First-principles data

Calculations on H occupying an interstitial site under the N-terminated (10-11) surface of epsilon-TaN (1.2 hydrogen atoms per nm², in the most stable of the sites lying 2.15 to 4.3 Å under the surface) with rev-vdW-DF2 (remark: this method missed its lab check on pure metals) yield an absorption energy (H taken from gaseous ½ H2, negative if exothermic) of 0.55 eV and an energy relative to H on the surface of 1.50 eV.
Calculations on Si-rich a-SiN:H (13% H) containing one added Ga atom (Fermi level in the centre of the gap) with r2SCAN (remark: not checked against measurements; the glass is a bond-switching model) yield a most stable charge state of 1 e.
With r2SCAN, we obtain for an O atom (bonded to 2 Ga and 1 Zn; to 1 In, 2 Ga and 1 Zn without the defect; 3.66 Å from the defect) at an O vacancy holding one H (charge -1; as H on metal; the missing O was bonded to 2 In, 1 Ga and 1 Zn; nearest metals Ga at 2.1 Å, In at 2.2 Å, Zn at 2.2 Å, In at 2.4 Å and Zn at 3.2 Å) in amorphous In-Ga-Zn-O (In:Ga:Zn = 1:3:2) (remark: such values missed their lab check; a learned potential made the glass; it may ionize in a larger cell; metals trap two of the electrons, and in HSE06 such forms are almost never as stable as charge +1) a quadrupole coupling C_Q of ¹⁷O of 4.39 MHz and a field-gradient asymmetry η of 0.74.
Calculations on a Si dangling bond with three N back-bonds plus an added H atom near the interface between Si3N4 and the polar faces of GaN (GaN(000-1)/a-Si3N4, N face, interface 2, distance 1.0 Å into a-Si3N4) with HSE06 (remark: one site in one model; a lower structure may be missing; a form with H as a separate proton is probably lower; not checked against measurements) yield a passivation reaction energy (negative if exothermic) exchanging atoms with H2 molecules (Fermi level at mid-gap of GaN) of -0.23 eV.
With r2SCAN, we obtain for a Ga atom (bonded to 4 O at 1.84 to 1.89 Å) in Ga2O3 with an amorphous structure (defect-free, melt-quenched sample 8) (remark: such values missed their lab check; a learned potential made the glass) a quadrupole coupling C_Q of ⁷¹Ga of 9.8 MHz and a field-gradient asymmetry η of 0.25.
With r2SCAN+rVV10//rev-vdW-DF2, we obtain for scission of SiH3CH3* into CH3* and SiH3* on Si-terminated MoSi2 (112) in its tetragonal form, precovered with 4.0 N(CH3)2 per nm² (periodic surface cell of 1.24 square nanometres) (remark: the same calculation in rev-vdW-DF2 missed its lab check on clean surfaces' barriers; the barrier may be too low, as DFT didn't follow the whole path) an activation barrier from the adsorbed reactant of 1.95 eV and an energy of the transition state relative to the gas-phase reactant of 1.65 eV.
Calculations on Ge on Si's site next to interstitial Na in alpha-quartz SiO2 in P3221 (net spin 1 μB at charge 0 and 0 μB at charge -1, in a metastable form at charge -1) with HISS (remark: one charge is never the lowest (negative U); such values missed their lab check) yield a relaxation energy (charge 0, from the geometry of charge -1) of 1.98 eV, a Huang Rhys factor (charge 0, from the geometry of charge -1) of 45, an effective phonon energy (charge 0, along the 0/-1 configuration coordinate) of 39 meV, a relaxation energy (charge -1, from the geometry of charge 0) of 1.98 eV, a Huang Rhys factor (charge -1, from the geometry of charge 0) of 51 and an effective phonon energy (charge -1, along the 0/-1 configuration coordinate) of 34 meV.
With DD-r2SCAN, we obtain for N on O's site in ZrSiO4 in I41/amd (net spin 1 μB at charge +2 and 0 μB at charge +1, in a metastable form at charge +1) (remark: one charge is never the lowest (negative U); the same atoms are lower as another defect; such values missed their lab check) a vertical emission energy if radiative (electron capture at charge +2) of 4.10 eV, a vertical photoionization energy (electron release from charge +1) of 6.78 eV, a vertical emission energy if radiative (hole capture at charge +1) of 0.90 eV and a vertical photoionization energy (hole release from charge +2) of 3.58 eV.
With rev-vdW-DF2//r2SCAN+rVV10, we obtain for the reaction Zr* + 4 F* + C2H6(g) → Zr vacancy + ZrF3(C2H5)(g) + HF(g) at a top Zr atom (originally bonded to 6 F; already out on the surface, 6.4 Å from its lattice site) on fluorinated monoclinic ZrO2(-111), with 18.0 F per nm² (in a rebuilt form of the surface, 1.33 nm² cell) (remark: r2SCAN+rVV10 missed its lab check on which materials etch; the surface has many rebuilt forms, and lower ones may exist; the surface is metastable, as it has a lower form) an overall reaction energy per atom removed of 4.39 eV.
Calculations on interstitial Be neighboring a P dopant on a N site in gallium nitride (GaN) (charge state +1, total spin 1/2, point group approx. Cs) with HSE06 (remark: this charge is never the stable one) yield a net spin on all the Be atoms of 0.35 electrons, a net spin on all the Ga atoms of 0.26 electrons, a net spin on all the N atoms of 0.35 electrons and a net spin on all the P atoms of 0.04 electrons.
Calculations on gaseous Cr(C6H6) (name: (benzene)chromium) with B2GP-PLYP-D3(BJ)//ωB97X-D3(BJ) (remark: not checked against measurements) yield a vertical ionization energy of 5.30 eV, an adiabatic ionization energy of 5.19 eV, an adiabatic electron affinity (the anion is in loosely held pieces) of 0.33 eV and an anion vertical detachment energy (the anion is in loosely held pieces) of 0.58 eV.
Calculations on HfO2 in the tetragonal P42/nmc structure with La replacing 6.25% of the cations, charge-balanced by vacancies on 1.56% of the O sites (epitaxially strained to the (111) plane of the polar phase at +3% biaxial strain, in its own lowest-energy orientation, single Hf30La2O63 SQS) with r2SCAN+rVV10 (remark: the tetragonal cell is distorted, and is tetragonal only on average) yield a mean Born effective charge of La of 4.21 e, a mean Born effective charge of Hf of 5.16 e and a mean Born effective charge of O of -2.59 e.